nitrogen vacancy with added oxygen near the interface between Si2N2O and (001) silicon, 0.2 Å into the Si from interface 1 / r2SCAN (remark: one site in one model; not checked against measurements) / E_b(O) at constant q = 0 (vs. free O atom, E_b > 0 means bound): 7.96 eV / E_b vs. free O atom (E_F at Si midgap, positive if bound): 8.04 eV / E_bind (isolated O atom reference, E_F = E_CBM(Si), > 0 if bound): 7.73 eV
a regular Ge-Ge bond with added O near the interface of nitrided GeO2 on Ge(001), 1.1 Å into the Ge from interface 2 / HISS (remark: one site in one model; its rebonding leaves an atom further out short of a bond; not checked against measurements) / E_b(O) at constant q = +2 (vs. free O atom, E_b > 0 means bound): 5.02 eV / E_b(O) at constant q = +1 (vs. free O atom, E_b > 0 means bound): 4.78 eV